{"formula": "alpha-Zr", "sg": "P6₃/mmc, no. 194", "xc": "PBE", "density of states within about 0.2 eV of the Fermi energy [states/eV per atom]": 1.027, "Fermi-surface average of vF [10⁵ m/s]": 3.260}
{"formula": "RuBr3", "sg": "P63/mcm", "case": "+1.2% biaxial strain in the (0001) plane", "xc": "PBE+D3(BJ)", "density of states within about 0.2 eV of the Fermi energy [states/eV per atom]": 0.746, "strain energy per atom [meV per atom]": 0.394, "average in-plane stress (tensile positive) [GPa]": 0.361}
{"formula": "LaIn₃", "sg": "Pm-3m, no. 221", "xc": "PBE+SOC", "remark": "doubtful", "density of states within about 0.2 eV of the Fermi energy [states/eV per atom]": 0.531, "Fermi-surface average of vF [10⁵ m/s]": 5.780}
{"formula": "ZrTaVSi6", "sg": "P2", "xc": "PBEsol", "density of states within about 0.2 eV of the Fermi energy [states/eV per atom]": 0.270}